Simulation summary

Crystal  Space group  System  Method  Result
Ca6Si2O  Fm-3m  -  TASK  calculated minimum vertical band gap 1.027 eV
Zr2S  P6_3/mmc  +0.75% axial strain in the [0001] direction  PBEsol  DOS near EF (about ±0.2 eV) 0.458 states/eV per atom; ΔE vs. the undeformed cell 0.775 meV atom⁻¹; uniaxial stress (tension positive) 1.549 GPa